[r2SCAN+rVV10] P42/nmc tetragonal HfO2, Y on 6.25% of cation sites, compensating O vacancies on 1.56% of O sites, coherent with the (111) plane of the polar phase at +1% biaxial strain, in its own most stable orientation, one SQS supercell (Hf30Y2O63) (remark: this method missed its lab check; the tetragonal cell is distorted, and is tetragonal only on average): energy referenced to the polar Pca21 film = 32.8 meV per formula unit